Simulation summary

Crystal & Case & Functional & Remark & Result \\
\hline
a 6-atom Bi cluster on bare Si(100), with buckled dimers (p(2×2)) & lowest flat-lying form & r²SCAN+rVV10 & - & shortest Bi-Bi bond length in the cluster 3.04 angstrom; min. distance to a surface silicon atom 2.69 angstrom; sum of the Bader charges of the cluster atoms 0.17 e; cluster net spin magnetic moment from Hirshfeld analysis 0.0 μ_B; adhesion energy relative to the free cluster frozen in its supported geometry (positive = bound) 11.64 eV \\
3-atom Bi cluster on clean TiSi₂(001) in the C54 structure & lowest energy found, reactions with the surface allowed & r²SCAN+rVV10 & it reacts with the surface, and a lower structure may well be missing; the thin slab distorts; the surface is metastable, as it has a lower form & shortest Bi-Bi bond length in the cluster 3.22 angstrom; min. distance to a surface silicon atom 2.66 angstrom; sum of the Bader charges of the cluster atoms -0.77 e; cluster net spin magnetic moment from Hirshfeld analysis 0.0 μ_B; adhesion energy relative to the free cluster frozen in its supported geometry (positive = bound) 7.95 eV \\
bismuth cluster (n = 4) on a monolayer WS₂ support & most stable isomer lying flat on the surface & r²SCAN+rVV10 & - & shortest Bi-Bi bond length in the cluster 2.94 angstrom; min. distance to a surface sulfur atom 3.65 angstrom; sum of the Bader charges of the cluster atoms 0.22 e; cluster net spin magnetic moment from Hirshfeld analysis 0.0 μ_B; adhesion energy relative to the free cluster frozen in its supported geometry (positive = bound) 0.79 eV \\
Bi_4 on Ru(0001) with 1 ML of H in fcc hollows & most stable isomer lying flat on the surface & r²SCAN+rVV10 & - & shortest Bi-Bi bond length in the cluster 3.24 angstrom; min. distance to a surface ruthenium atom 2.70 angstrom; sum of the Bader charges of the cluster atoms 1.13 e; cluster net spin magnetic moment from Hirshfeld analysis 0.0 μ_B; adhesion energy relative to the free cluster frozen in its supported geometry (positive = bound) 6.41 eV \\